DFT results

tetragonal NbNdNaKO5 (space group P4/nmm), (001) slab, terminated by half a plane of K over O, from the bulk band edges / HSE06 (remark: 4f levels left out) / ionization potential: 5.09 eV